PBE0@PBE predicts that an ultrathin sheet of MoSeTe (P6<sub>3</sub>mc, hexagonal) (2 monolayers) (remark: doubtful) has an electron affinity of 2.85 eV.
Experiment gives InP (cubic, F-43m) an electron affinity of 4.4 eV. DFT-PBE predicts that the (10-10) facet of wurtzite indium phosphide (14.5 Å thick film) has an electron affinity of 4.29 eV.